According to MS1, monoclinic CsH4AlO2F4 in C2/c, no. 15 has a theoretical largest spacing between adjacent energy levels near the Fermi level of 7.302 eV and a theoretical electronic gap between occupied and empty levels of 7.302 eV.
According to PET-OMat-S (machine-learned potential), La2InGa in Fm-3m has a V/N of 29.1 Å³ per atom.
At the DFT-HSE06 level, the (11-20) surface of rhombohedral La4N2O in R-3m, no. 166 (7.2-Å-thick slab) shows an E_vac − E_F of 2.49 eV.
According to DFT-PBEsol, a neutral F monovacancy in trigonal CuSrLiF6 in P312, no. 149 (27-site supercell, all Δμ = 0 relative to the elemental phases) has a formation energy of 1.96 eV.
At the DFT-r2SCAN level, a neutral Ti monovacancy in tetragonal Pt9Ti2Ge in P4/mmm, no. 123 (24-site supercell, all Δμ = 0 relative to the elemental phases) shows a formation energy of 3.58 eV.
At the DFT (LDA) level, the (100) surface of YRu2GeSi in I4mm (4.2 Å film) shows a DOS near E_F (about ±0.2 eV) of 0.931 states/eV per atom.
At the DFT-HSE06 level, HfTi2Ir2PdZnIn2 in Amm2 (remark: doubtful: it includes the strain energy of another functional's geometry) shows an E_f of -0.71 eV atom⁻¹.
According to SevenNet-l3i5 (machine-learned potential), the (11-20) surface of rhombohedral CuBa in R-3m, no. 166 (8.7-Å-thick slab) has a surface formation energy of 0.33 J/m^2.
At the vdW-DF3-opt2 level, the (010) surface of monoclinic ZnBa2AsSb in P2_1/m, no. 11 (11.5-Å-thick slab) shows an electron affinity of 3.11 eV.
According to DFT-HSE06, a Sr dopant on a Ru site in tetragonal RuO2 in P4_2/mnm, no. 136 (1 of 8 replaced) has a DOS near E_F (about ±0.4 eV) of 0.324 states/eV per atom.
According to OFR2, orthorhombic InRh3Mg2 in Cmmm, no. 65 has a DOS near E_F (about ±0.4 eV) of 0.512 states/eV per atom.
According to DFT-HSE06, monoclinic Pt3Na3K3SbTe5 in Cm, no. 8 (pair in the middle configuration) has a theoretical largest spacing between adjacent energy levels near the Fermi level of 0.697 eV, a theoretical electronic gap between occupied and empty levels of 0.697 eV, a total spin moment m_s of the cell of 2 μB, a highest spin moment of any atom of 0.270 μB and an E(pair) − E(isolated defects) of 0.012 eV.